Simulation summary

According to HSE06 (partly with r²SCAN force constants) + T-matrix and Boltzmann transport, Zn incorporated on the Si sublattice in β-silicon nitride [#176] (charge q = 0, 2S = 2, direction-averaged) (remark: the same calculation in r2SCAN missed its lab check; leaves out scattering by the defect's spin or reorientation; may not be converged in the phonon mesh; this method makes the pure crystal's conductivity far too high; the force constants are rough) has a lattice thermal conductivity at room temperature for a defect concentration of 1 × 10¹⁷ cm⁻³ of 203 W/m-K, a lattice thermal conductivity at room temperature for a defect concentration of 1 × 10¹⁸ cm⁻³ of 194 W/m-K, a lattice thermal conductivity (LTC) with 1 × 10^19 defects/cm^3 at room temperature of 146 W/m-K and a lattice heat conductivity for 1 × 10²⁰ defects per cubic centimetre at room temperature of 66.3 W/m-K.

According to CCSD(T)//ωB97X-D3(BJ), the gas-phase dissociative ionization e⁻ + Mo(NtBu)Br → Mo(NtBu)⁺ + Br + 2 e⁻ (remark: not checked against measurements; some of this molecule's thresholds have a large triples correction) has a 0 K thermochemical threshold energy of 10.38 eV.

At the ωB97M-V/SMD//B3LYP-D4 level, F⁻-induced cleavage of the Si-C bond of SiF3-C6H5 in water (cluster model of an as-deposited or plasma-treated low-k film) (3 additional explicit H₂O, etchant at 1 mol L⁻¹, associative reaction path) (remark: this method missed its lab check) shows an effective activation Gibbs energy at 25 °C (maximum rise above the lowest preceding minimum, reactants included) of 117.5 kJ/mol, a common logarithm of the transition-state theory (TST) rate per bond per second in 1 molar etchant at 25 °C of -7.8 and a log10 of the dilute-limit bimolecular TST rate constant per bond in M⁻¹ s⁻¹ at 25 °C of -4.3.

At the PBEsol ΔSCF on r²SCAN+rVV10 geometries level, an N atom (in C2H6N; bonded to H and 2 C, and to Al of the surface) of reacted Sn(NMe2)4 (split into C4H12N2Sn (on Al and N), C2H6N (on Al and N) and C2H6N (on Al)) on bare AlN (10-10) substrate (adsorbed at a surface density of 0.59 × 10¹⁴ per cm²) (remark: not checked against measurements; other products may be lower) shows a N 1s core-level shift (CLS) referenced to N with 2 C and one Sn as bonded neighbors in the isolated Sn(NMe2)4 molecule of 1.81 eV.

At the r²SCAN+rVV10 level, aniline adsorbed on Ge(110), with one H on each top Ge atom (coverage 0.74 per nm², intact) (remark: not checked against measurements) shows an adsorption energy, negative when adsorption is favourable of -0.49 eV.

According to HSE06 on r²SCAN+rVV10 geometries, tetragonal (P42/nmc) Hf0.5Zr0.5O2 with Sn on 6.25% of the cation sites (clamped to the polar phase's (111) plane at +2% biaxial strain, in its own lowest orientation, one quasi-random Hf15Zr15Sn2O64 cell) (remark: not checked against measurements; the tetragonal cell is distorted, and is tetragonal only on average) has a computed energy band gap (counting any defect levels) of 5.7 eV.

According to r²SCAN+rVV10//rev-vdW-DF2, the reaction AlCl3* → AlCl2* + Cl* on Al-terminated γ-TiAl(110) precovered with 4.4 N(CH3)2 per nm² (1.37 nm² cell) (remark: the same calculation in rev-vdW-DF2 missed its lab check on clean surfaces' barriers; the saddle has no imaginary mode on a rigid slab; the layer rearranges into a higher form than its reference, and a lower one may exist; the slab's lower magnetic state isn't used; it binds differently on the clean surface) has a difference in gas-referenced transition-state energy between the covered and clean surfaces (covered − clean) of 1.00 eV.

At the PBEsol ΔSCF on r²SCAN geometries level, Al incorporated on the Si sublattice paired with F incorporated on the C sublattice in 4H-silicon carbide (4H polytype, charge 0, on the C site with 4 Si at 1.89 Å and the Si site with 4 C at 1.89 to 1.90 Å, atom: C with 3 Si at 1.85 to 1.86 Å and 1 Al at 1.93 Å, 1.9 Å from the defect) (remark: such values missed their lab check) shows a carbon 1s core-electron binding energy minus its value at the same site in the defect-free lattice of -0.58 eV and a ΔEB(C 1s) relative to the perfect-crystal C site average of -0.56 eV.

At the HSE06 ΔSCF on r²SCAN+rVV10 geometries level, a surface O atom (bonded to 2 Ti, and to Al of the adsorbate; level with the adsorbate-free surface's top heavy atom) beside intact adsorbed AlCl3 on pristine (101) facet of anatase TiO2 (adsorbed at a surface density of 0.86 × 10¹⁴ per cm²) (remark: its lab check passed, but had no case like this) shows an O 1s core-level binding energy (CLBE, from the surface's pre-adsorption vacuum level, aligned to one measured peak) of 536.33 eV and an O 1s relative binding energy (substrate line set to zero) of 0.69 eV.

According to DD-PBE0 on HSE06 geometries, Ta incorporated on the Hf sublattice paired with H at an interstitial site in HZO [#7] (polar orthorhombic phase, Hf and Zr in alternate (001) planes, charge -1, spin 1/2, about C1 symmetry, nucleus: O with 1 Hf at 2.09 Å, 1 H at 2.10 Å, 2 Zr at 2.10 to 2.43 Å and 1 Ta at 2.20 Å, 2.2 Å from the atom with the most spin) has an isotropic hyperfine parameter a for ¹⁷O of 0.14 MHz, an anisotropic ¹⁷O hyperfine coupling constant b (A∥ = a + 2b) of -4.12 MHz, a ¹⁷O quadrupole coupling constant of -1.54 MHz and a site spin magnetisation (Voronoi-cell integration) of 0.039 electrons.

At the ωB97M-V//r²SCAN+rVV10 level, Br2 adsorbed on bare monoclinic ZrO2(-111) (coverage 0.75 per nm², intact) (remark: not checked against measurements; at best metastable, as a reacted form is lower in r2SCAN+rVV10) shows an adsorption energy, negative when adsorption is favourable of -0.64 eV.

According to r²SCAN with HSE06 band edges + a polaron self-interaction correction, Ba on Al's site in InAl3P4 [P-43m] (an ordered alloy) (remark: such peaks were too low in GaN; this method missed its lab check on levels) has a peak photon energy emitted if electron capture by the 0 charge state is radiative of 1.04 eV.